Task: estimate the r²SCAN result for Nb on W's site next to interstitial H in 2H-WSe2 [P63/mmc] (2H polytype, at the measured lattice, charge 0, C2v symmetry, local vibrational mode: the 3rd highest of 4).
Answer: share of the mode's kinetic energy (on the defect's H) 0.99 and angle of the motion from the c axis (for the defect's H) 0 degrees

Q: What does rev-vdW-DF2 give for the cleavage of adsorbed SiH3CH3 to adsorbed SiH2CH3 plus adsorbed H on Ni/Si-terminated NiSi(111) precovered to 1.9 dmap per nm² (1.54 nm² cell, dmap: 1-dimethylamino-2-propoxide) (remark: this method missed its lab check on clean surfaces' barriers; the layer has a lower arrangement that the search missed; the saddle has no imaginary mode on a rigid slab; the barrier may be too low, as DFT didn't follow the whole path; any barrier to entering the layer is left out; the top lies below the separated reactants or products)?
A: The energy of the transition state relative to the gas-phase reactant is -0.32 eV.